Calculated properties

| Crystal | Space group | Case | Method | Result |
|---|---|---|---|---|
| Ca$_{4}$BiAsO | No. 107 | conduction electrons | r²SCAN + SOC | maximum PF/τ at room temperature with a Seebeck coefficient of at least 100 μV/K in magnitude 2.9 ×10¹⁰ W/(m K² s); maximum PF/τ at 600 K with a Seebeck coefficient of at least 100 μV/K in magnitude 8.4 ×10¹⁰ W/(m K² s); maximum PF/τ at 900 K with a Seebeck coefficient of at least 100 μV/K in magnitude 21 ×10¹⁰ W/(m K² s) |
| Mg5Ni3O8 | R-3m | - | r²SCAN+U and HSE06 | optical permittivity ε$_{opt}$ 3.57; lattice contribution to the static dielectric constant 6.54; real part of the refractive index 1.89; Δn 0.013; optical reflectivity at photon energies below E$_{g}$ 0.095; electronic polarizability α$_{e}$ 16.3 Å³ per formula unit |